Computed values

According to r2SCAN, the complex formed by a Ti-on-Hf substitution and an O self-interstitial (Ti_Hf–O_i) in m-HfO2 (charge 0, on the O site with 3 Hf at 2.04 to 2.14 Å, atom: Hf with 8 O at 2.06 to 2.27 Å, 2.2 Å from the defect) has a Bader charge of Hf (ground state) of 2.66 e and a change in the Bader charge of Hf (from the perfect crystal) of 0.01 e.